Computed values

Formula	Space group	Case	Theory	Remark	Step formation energy per length (extrapolated to an isolated step from terraces 4.3 to 10.6 Å wide) [meV/Å]
hexagonal cobalt (Co)	P63/mmc	alternating A- and B-type close-packed steps on the (0001) surface, single-layer height, without reconstruction	DFT-PBEsol	the same calculation in r2SCAN+rVV10 missed its lab check	194.3